Calculated properties

r2SCAN+SOC predicts that barium platinum tin germanide (BaPtSnGe2) (No. 107) has a mean density of states in a window of roughly ±0.2 eV centred on E_F of 0.352 states/eV per atom. r2SCAN+D3(BJ) predicts that Ga4PAs2Sb (No. 115) has an atomic volume of 23 Å³/atom. HISS predicts that WSiO4 (No. 109) has a computed band gap of 2.7 eV. DFT (r2SCAN) gives Li4Rb2KCsTe4 (No. 107) an atomic volume of 33 Å³/atom. DFT (PBEsol) gives PbSnGe2Si8 (No. 1) an atomic volume of 23 Å³/atom. DFT (PBEsol) gives SnGeSSe (No. 59) (under 1.5 GPa pressure) (remark: without LO-TO splitting) a highest optical phonon frequency at Γ of 186 cm^-1. DFT (r2SCAN) gives Zn3SnSe3Te (No. 156) a heat of formation of -0.6 eV/atom. DFT (LDA) gives strontium copper germanide (SrCu2Ge) (No. 166) (remark: doubtful: it includes the strain energy of another functional's geometry) a heat of formation of -0.3 eV/atom. DFT (r2SCAN) gives the Mg-Hf-Zn compound Mg2HfZn3 (No. 123) a mean density of states in a window of roughly ±0.2 eV centred on E_F of 0.361 states/eV per atom. hybrid DFT (HSE06) gives the Zr-Ag-Zn compound Zr3AgZn2 (No. 123) a heat of formation of -0.2 eV/atom. DFT (r2SCAN) predicts that MgAu2SiSe4 (I-42m) (remark: without LO-TO splitting) has a highest optical phonon frequency at Γ of 391 cm^-1. r2SCAN+SOC predicts that tantalum titanium tungsten silicide (Ta2TiWSi4) (No. 25) has an atomic volume of 15 Å³/atom.